Simulation summary

- FeGa$_3$ (iron trigallide) (P4$_2$/mnm, No. 136): BEEF-vdW calculated energy band gap 0.48 eV
- CoRh3Sn8 (P422): r2SCAN meta-GGA softest optical mode frequency at q = 0 (negative if unstable) 45.89 1/cm
- Sr2Pt2Si3Ge3 (C2): HSE06 hybrid DFT E$_{form}$ -0.68 eV atom⁻¹
- Cs2Zn2SnTe4 (C2/m): HSE06 hybrid DFT compression modulus 21 GPa
- RbCd$_4$P$_2$As (R$\bar{3}$m, No. 166), +1.5% (0001) biaxial strain: r2SCANh calculated energy band gap 0.63 eV
- CaSnPb$_3$S$_5$ (Imm2, No. 44): HISS (remark: doubtful: it includes the strain energy of another functional's geometry) mixing energy relative to CaPb$_4$S$_5$ and CaSn$_4$S$_5$ in the Immm structure 3.197 meV/atom
- MoCu5 (Cmmm), on the lattice of MoNi5: GGA-PBEsol DOS near E$_F$ (about ±0.2 eV) 0.920 states/eV per atom
- BaSrCu$_2$As$_2$ (P$\bar{3}$m1, No. 164): optB88-vdW volume per atom 23.9 Å^3/atom